Simulation summary

Crystal  Case  Functional  Remark  Result
α-cristobalite SiO2(101) with 4.9 single silanols per nm²  C atom (in C5H7NiO2; bonded to 3 H and C; one of 2 alike) of the adsorbed product of the step O-H* + Ni(acac)2 → O-Ni(acac)* + Hacac, coverage 0.61 per nm²  PBEsol ΔSCF on r²SCAN+rVV10 geometries  its lab check passed, but had no case like this; the product may have lower forms  C 1s BE (vs. E_vac of the adsorbate-free surface, one-point calibration to experiment) 290.71 eV
Ru(0001)-(1×1)-H with H in all fcc hollows  C atom (in a molecule with no bond to the surface; bonded to 2 H and 2 C; one of 4 alike) of intact adsorbed HexSH, at a coverage of 0.99/nm²  PBEsol ΔSCF on r²SCAN+rVV10 geometries  its lab check passed, but had no case like this; the hole is probably overscreened in this small cell  EB(C 1s) (EF = 0, calibrated to one experimental line) 284.26 eV
0.5 ML O(3-fold hollow)/Mo(110)-(2×1)  C atom (in C13H17HfO; bonded to 3 H and C; 3.0 Å above the adsorbate-free surface's top heavy atom) of reacted Hf(MeCp)2Me(OMe) (split into C13H17HfO (on Mo and O) and CH3 (on Mo)), at a coverage of 0.55/nm²  RPBE ΔSCF on r²SCAN+rVV10 geometries  its lab check passed, but had no case like this; other products may be lower  EB(C 1s) (EF = 0, calibrated to one experimental line) 285.16 eV
TiN(100) (clean surface)  C atom (bonded to F, and to N and 2 Ti of the surface) of intact adsorbed CF, at a coverage of 0.86/nm²  r²SCAN ΔSCF on r²SCAN+rVV10 geometries  its lab check passed, but had no case like this; at best metastable, as a reacted form is lower  EB(C 1s) (EF = 0, calibrated to one experimental line) 284.97 eV
amorphous HfO2 with 6.7 OH groups/nm²  C atom (in C9H21O3Ti; bonded to 3 H and C; one of 6 alike) of the adsorbed product of the step O-H* + Ti(OiPr)4 → O-Ti(OiPr)3* + iPrOH, at a coverage of 0.84/nm²  r²SCAN ΔSCF on r²SCAN+rVV10 geometries  its lab check passed, but had no case like this; one small patch, and a learned potential made the glass; the product may have lower forms  C 1s BE (vs. E_vac of the adsorbate-free surface, one-point calibration to experiment) 289.44 eV
Si(100)-(2×1), with one F on each dimer atom  C atom (bonded to 3 H and N; C-N 1.47 Å; one of 2 alike) of intact adsorbed ZrCp(NMe2)3, coverage 0.85 per nm²  HSE06 ΔSCF on r²SCAN+rVV10 geometries  its lab check passed, but had no case like this; at best metastable, as a reacted form is lower  C 1s BE (vs. E_vac of the adsorbate-free surface, one-point calibration to experiment) 291.39 eV
hydroxylated α-Al2O3(0001), with 15.3 bridging OH per nm²  C atom (in C6H14O3V; bonded to H, O and 2 C; one of 2 alike) of the adsorbed product of the step O-H* + VO(OiPr)3 → O-VO(OiPr)2* + iPrOH, coverage 0.73 per nm²  HSE06 ΔSCF on r²SCAN+rVV10 geometries  its lab check passed, but had no case like this; the product may have lower forms  C 1s BE (vs. E_vac of the adsorbate-free surface, one-point calibration to experiment) 291.28 eV
(3OH + H2O)/GaN(0001) with one adsorbate on each top-layer Ga  C atom (in C3H9Si; bonded to 3 H and Si; one of 3 alike) of reacted SiMe3Cl (split into C3H10OSi (with OH from the slab, with no bond to the surface) and Cl (on Ga)), at a coverage of 0.95/nm²  PBEsol ΔSCF on r²SCAN+rVV10 geometries  its lab check passed, but had no case like this; the slab has an unscreened polarization field; the surface is metastable, as it has a lower form; the slab's own field lowers the top's lines by roughly 0.2 eV against the substrate's; other products may be lower  C 1s BE (vs. E_vac of the adsorbate-free surface, one-point calibration to experiment) 289.19 eV
bare monoclinic ZrO2(-111)  C atom (in C4H9S; bonded to 2 H, C and S) of reacted BuSH (split into C4H9S (on Zr) and H (on O)), coverage 0.75 per nm²  r²SCAN ΔSCF on r²SCAN+rVV10 geometries  its lab check passed, but had no case like this; other products may be lower  C 1s BE (vs. E_vac of the adsorbate-free surface, one-point calibration to experiment) 289.94 eV
pristine p(2×2)-reconstructed Ge(100) with buckled dimers  C atom (in C5H5; bonded to H and 2 C; C-C 1.36 to 1.45 Å; one of 2 alike) of the adsorbed product of the step MgCp2 → Mg(C5H5)* + C5H5*, at a coverage of 0.78/nm²  HSE06 ΔSCF on r²SCAN+rVV10 geometries  its lab check passed, but had no case like this; the product may have lower forms  C 1s BE (vs. E_vac of the adsorbate-free surface, one-point calibration to experiment) 288.92 eV
hydroxylated anatase TiO2 (001) facet with 4.7 singly coordinated OH groups per nm²  C atom (bonded to 2 C and N) of intact adsorbed aniline, at a coverage of 0.78/nm²  HSE06 ΔSCF on r²SCAN+rVV10 geometries  the real surface's full reconstruction is left out  C 1s BE (vs. E_vac of the adsorbate-free surface, one-point calibration to experiment) 291.39 eV
bare Pt(111)  C atom (bonded to 2 O and C) of intact adsorbed acetic acid, coverage 0.94 per nm²  PBEsol ΔSCF on r²SCAN+rVV10 geometries  -  EB(C 1s) (EF = 0, calibrated to one experimental line) 287.63 eV
NH2/NH-terminated β-Si3N4(0001) with 6.0 NH2 nm⁻² and 6.0 NH nm⁻²  C atom (in a molecule with no bond to the surface; bonded to 3 H and N; one of 4 alike) of intact adsorbed Zr(NEtMe)4, at a coverage of 0.67/nm²  r²SCAN ΔSCF on r²SCAN+rVV10 geometries  its lab check passed, but had no case like this  C 1s BE (vs. E_vac of the adsorbate-free surface, one-point calibration to experiment) 289.67 eV
bare Co(0001) slab  C atom (bonded to H, 2 C and Mo, and to Co of the surface) of intact adsorbed Mo(C6H6)2, at a coverage of 1.19/nm²  RPBE ΔSCF on r²SCAN+rVV10 geometries  its lab check passed, but had no case like this; partly dissociated, with a bond stretched by over 18%  EB(C 1s) (EF = 0, calibrated to one experimental line) 284.19 eV
bare Cu(111) slab  C atom (bonded to O and Co; one of 2 alike) of intact adsorbed dicobalt hexacarbonyl tert-butylacetylene, at a coverage of 0.67/nm²  RPBE ΔSCF on r²SCAN+rVV10 geometries  its lab check passed, but had no case like this; partly dissociated, with a bond stretched by over 18%  EB(C 1s) (EF = 0, calibrated to one experimental line) 285.95 eV
NiAl(110) (clean surface)  C atom (bonded to H and 2 C, and to Ni of the surface) of adsorbed MgCp2 (with a ligand detached from its metal), at a coverage of 1.08/nm²  PBEsol ΔSCF on r²SCAN+rVV10 geometries  its lab check passed, but had no case like this; partly dissociated, with a bond stretched by over 18%  EB(C 1s) (EF = 0, calibrated to one experimental line) 284.14 eV